{"formula": "β-Ge3N4", "sg": "P63/m", "xc": "PBE+D3", "computed E_g [eV]": 1.74}
{"formula": "(101) MnSi2 surface", "sg": "I4/mcm, no. 140", "case": "5.4 Å thick", "xc": "DFT-PBE", "remark": "doubtful", "density of electronic states g(E) within roughly 0.2 eV on either side of the Fermi level [states/eV per atom]": 0.896}
{"formula": "InAs", "case": "(110) film, about 9 Å thick", "xc": "DFT (r2SCAN)", "CBM depth below vacuum [eV]": 3.95}
{"formula": "Li2Mg", "sg": "Cmcm", "case": "(100) surface, 9.8 Å film", "xc": "SevenNet-l3i5 (machine-learned potential)", "surface energy [J/m²]": 0.37}
{"formula": "InAlS3", "sg": "R3c", "xc": "DFT-PBEsol", "C33 [GPa]": 137.3, "C44 [GPa]": 34.02, "maximum zone-centre phonon frequency ω_max of the modelled cell [cm⁻¹]": 366.1, "Poisson's ratio (Hill)": 0.306, "longitudinal sound speed in the polycrystalline material [km/s]": 5.846, "transverse sound velocity v_t of the polycrystalline aggregate [km/s]": 3.090}
{"formula": "Ag6AsNO8", "sg": "P23, no. 195", "xc": "PBE+D3", "remark": "doubtful: it includes the strain energy of another functional's geometry", "mixing energy relative to Ag3AsO4 and Ag3NO4 in the P-43n structure [meV/atom]": 12.78}
{"formula": "Hf2PtNiSn2", "sg": "R3m, no. 160", "xc": "DFT-PBEsol", "heat of formation [eV/atom]": -0.84}
{"formula": "ordered In0.25Ga0.75N", "sg": "Amm2, no. 38", "case": "neutral interstitial H, -0.5% biaxial strain in the (010) plane (cubic {110}), 32-atom supercell, referenced to the pure elements", "xc": "DFT-PBE", "E_f [eV]": 1.62}